Computed values

Task: estimate the TASK result for orthorhombic perovskite BaTiO3.
Answer: computed excess of the least direct gap over the band gap in TASK 0.46 eV

Q: What does DFT-r2SCAN give for Co3Ir on amorphous ZrO2 (remark: a learned potential made the glass; this method failed a lab check: effective work function on HfO₂)?
A: The effective work function is 4.56 eV.

Task: estimate the r2SCAN+rVV10 with HSE06 band edges result for PbI2(0001) [P6_3mc] on a BaTiO3(210) [P4mm] substrate.
Answer: valence offset (film less substrate) -1.02 eV and conduction offset (film less substrate) -2.10 eV

Task: estimate the r2SCAN+rVV10 with HSE06 band edges result for BaSrTi2O6(110) [I4mm] [perovskite (100)] on a NaTmS2(10-14) [R-3m] substrate (remark: 4f levels left out).
Answer: valence offset (film less substrate) -2.01 eV and conduction offset (film less substrate) -1.87 eV

Q: What does r2SCAN+rVV10 with HSE06 band edges give for a film of Ru2Si(010) [Pnma] on CaGeN2(100) [I-42d] (remark: this method failed a lab check: a barrier's change between two metals on one substrate)?
A: The electron barrier is 1.49 eV and the hole barrier is 2.52 eV.

Q: What does HSE06 with spin–orbit coupling give for Al0.9375Ga0.0625As0.375Sb0.625/In0.25Al0.5Ga0.25As0.875Sb0.125 on In0.75Al0.25As(110)?
A: The electron barrier from the first layer into the second is -0.671 eV, the hole barrier from the first layer into the second is 0.0861 eV, the computed first layer's gap is 1.49 eV and the computed second layer's gap is 0.901 eV.

Q: What does r2SCAN+rVV10 give for a CaO(100) [Fm-3m]/CaMg2Bi2(0001) [P-3m1] stack?
A: The work of separation is 0.813 J/m², the shortest distance across is 2.02 Å and the interface dipole is -1.50 eV.

Task: estimate the HSE06 with spin–orbit coupling result for the CdS0.25Se0.3125Te0.4375–GaSb heterointerface on GaSb(110) (remark: this method failed a lab check: barrier for electrons).
Answer: electron barrier from the first layer into the second 0.424 eV

Task: estimate the r2SCAN+rVV10 result for a SnS2/ZnPS3 van der Waals heterostructure.
Answer: binding energy 12.9 meV/Å², spacing 3.42 Å and interface dipole 0.0163 eV

Q: What does r2SCAN+rVV10 give for P-3m1 MgBr2(0001) on I-42d CuGaS2(110)?
A: The work of separation is 0.181 J/m², the shortest distance across is 3.49 Å and the interface dipole is -0.0657 eV.

Task: estimate the r2SCAN+rVV10 with HSE06 band edges result for I41/amd Mo2N(101) on C2/c Ta2O5(110) (remark: this method failed a lab check: a barrier's change between two metals on one substrate).
Answer: electron barrier 0.768 eV and hole barrier 3.92 eV

Q: What does r2SCAN+rVV10 give for a Ba2ZrO4(001) [I4/mmm]/InN(11-20) [P6_3mc] stack?
A: The work of separation is 1.82 J/m², the shortest distance across is 2.26 Å and the interface dipole is -3.21 eV.

Task: estimate the HSE06 with spin–orbit coupling result for the SiGe (Ge fraction 0.1875)–Si heterointerface on Si0.75Ge0.25(001).
Answer: electron barrier from the first layer into the second -0.144 eV, hole barrier from the first layer into the second 0.0982 eV, computed first layer's gap 1.01 eV and computed second layer's gap 0.961 eV

Q: What does r2SCAN+rVV10 give for a NbN(10-10) [P-6m2]/CdSnP2(100) [I-42d] stack?
A: The shortest distance across is 1.73 Å and the interface dipole is 0.705 eV.

Q: What does r2SCAN+rVV10 give for P21/c ZrO2(110) on P3121 Te(10-10)?
A: The work of separation is 0.465 J/m², the shortest distance across is 2.23 Å and the interface dipole is -0.322 eV.

Task: estimate the DFT-r2SCAN result for a (110)-oriented surface of TcCoIn intermetallic (space group #107).
Answer: work function 4.47 eV